First-principles data

## RbInP (C2/m), (010) surface, 6.2 Å film
hybrid DFT (HSE06) results
calculated band gap: 0.64 eV

## Be2Sn2PAs3 (C2)
HISS results
calculated widest gap near the Fermi level: 1.717 eV
calculated gap between filled and empty levels: 1.717 eV

## Sb2STe2 (R-3m)
rVV10 results
remark: without LO-TO splitting
highest zone-center phonon: 184 cm⁻¹

## tetragonal LaRhAsO (#129), neutral arsenic vacancy, 32-atom simulation cell
optB88-vdW results
density of states within about 0.4 eV of the Fermi level: 0.363 states/eV per atom

## monoclinic Ag₄TeSe₂S₃ (#12)
WC results
volume: 19.5 Å³ per atom

## tetragonal Ta₄Nb₄Ru (#139)
DFT (PBEsol) results
calculated band gap: 0.00 eV

## Gd2S3-type Sc2O3 (Pnma), (100) surface, 5.6 Å film
mBEEF results
ionization energy: 7.16 eV

## AgHg2GaSe3S (Cm)
hybrid DFT (HSE06) results
hole mass (harmonic mean over directions): 0.227 m_e
energy of mixing from AgHg2GaSe4 and AgHg2GaS4 in the I-42m structure: 2.829 meV/atom

## tetragonal Ru₂Ge₃, substitutional silver impurity at the ruthenium site (site 1 of 3), 12.5% Ag-doped
hybrid DFT (HSE06) results
calculated gap between filled and empty levels: 0.000 eV

## monoclinic Ge₄S₂SeTe(010) slab (#11), slab thickness = 7.8 Å
hybrid DFT (HSE06) results
calculated smallest direct gap: 1.156 eV

## YbAuIn (P-62m), (10-10) surface, 20.2 Å film
DFT (r2SCAN) results
surface energy: 1.06 J/m²

## Ti₄FeNi, film with its surfaces parallel to the (110) planes, slab thickness of about 8 Å
vdW-DF3-opt2 results
density of states within about 0.2 eV of the Fermi level: 1.151 states/eV per atom

## tetragonal Nb₂WSi₂ (#127)
vdW-DF3-opt1 results
volume: 15.2 Å³ per atom

## hexagonal WAl₅ (#182), substitutional zinc impurity at the tungsten site, 1 out of 8
hybrid DFT (HSE06) results
remark: doubtful
substitution energy: 2.51 eV

## La2Ir3RhGe4 (P-4m2), neutral Ge vacancy (site 3 of 3), 30-atom cell
DFT (r2SCAN) results
density of states within about 0.4 eV of the Fermi level: 0.506 states/eV per atom

## FrNiBr3 (P63/mmc), neutral Ni vacancy, 30-atom cell, from the pure elements
DFT (r2SCAN) results
formation energy: 3.27 eV

## monoclinic Sn₃Ge₈Si (#8)
DFT (PBEsol) results
calculated gap between filled and empty levels: 0.000 eV

## Zr2NbCN2 (I4/mmm), (110) surface, 9.0 Å film
TM results
calculated band gap: 0.00 eV

## Ag4Cu (Cmcm), (001) surface, 8.0 Å film
DFT-LDA results
work function: 4.37 eV

## tetragonal LaAuIn₅ (#123), neutral antisite lanthanum on the gold sublattice, 28-atom simulation cell
r²SCAN+SOC results
density of states within about 0.4 eV of the Fermi level: 0.492 states/eV per atom

## Sr3Ir4Sn4 (I-42m), neutral H interstitial, 33-atom cell
hybrid DFT (HSE06) results
density of states within about 0.4 eV of the Fermi level: 0.378 states/eV per atom

## tetragonal GeS₂ (#137), substitutional tellurium impurity at the sulfur site, 1 out of 16
optPBE-vdW results
substitution energy: 0.95 eV

## monoclinic Sc₅NCl₈ (#12), neutral scandium vacancy (12-fold site), 28-atom simulation cell
DFT (r2SCAN) results
largest shift of a host atom: 0.251 Å

## tetragonal Ba₅Ge₂Bi (#140), neutral barium vacancy (14-fold site), 32-atom simulation cell
hybrid DFT (HSE06) results
density of states within about 0.4 eV of the Fermi level: 0.338 states/eV per atom

## monoclinic AgNCO (#11), substitutional cadmium impurity at the silver site, 1 out of 8
PET-MAD-S 1.6 (machine-learned potential) results
remark: doubtful: it includes the strain energy of another functional's geometry
substitution energy: -0.51 eV

## cubic RuCoCuAl(110) slab (#216), slab thickness = 6.1 Å
HISS results
remark: doubtful: the cell's symmetry or starting geometry may have kept it from a lower structure
density of states within about 0.2 eV of the Fermi level: 0.207 states/eV per atom
spin polarisation near the Fermi level: 13.91 %
largest spin moment on one atom: 1.933 μB

## WC-type ZrTe, substitutional sodium impurity at the zirconium site, 1 out of 18
hybrid DFT (HSE06) results
density of states within about 0.4 eV of the Fermi level: 0.284 states/eV per atom

## orthorhombic MgN₆ (#70)
DFT (PBEsol) results
remark: doubtful: it relaxed to a cell whose proportions differ from the given one's by over 8%
mean electronic relative permittivity: 2.303
long-wavelength refractive index (mean over directions): 1.518

## KCd2F5 (Immm), (100) surface, 8.7 Å film
hybrid DFT (HSE06) results
ionization energy: 8.03 eV

## monoclinic BiSbIn₆S₁₂ (#6)
r²SCANh results
calculated band gap: 2.42 eV

## rhombohedral Ni₂Sn₃ (#167)
DFT (r2SCAN) results
remark: without LO-TO splitting
highest zone-center phonon: 237 cm⁻¹

## monoclinic Sc₄SbTe₃S (#8)
DFT (PBEsol) results
formation energy: -1.33 eV per atom